crystal	symmetry	method	shear modulus [GPa]	Young's modulus [GPa]
Zr4SiC3	P63/mmc, no. 194	r2SCAN meta-GGA	134	324
Lu2Ni2Al	Immm	r²SCAN+rVV10	47	124
Zn4Cr3W(P2O7)4	P1, no. 1	r²SCAN+U	44	116
GaAsO4	Cmmm, no. 65	r2SCAN meta-GGA	126	317
ScAgIn2	P4/mmm, no. 123	DFT (PBEsol)	39	100
NiTi6N4	Cmcm	r2SCAN meta-GGA	140	352
PbNd2Si2S8	Cc, no. 9	r2SCAN meta-GGA	17	45
Ni2Pd13	P-1, no. 2	r2SCAN meta-GGA	58	156
Ag6InSb	Pmm2	r2SCAN meta-GGA	25	69
MgCdZn2S4	I-42m, no. 121	r²SCAN+rVV10	25	66
NaZr4Se8	R-3m, no. 166	r²SCAN+rVV10	22	52
Hf4GeC2	Cmcm, no. 63	r2SCAN meta-GGA	112	279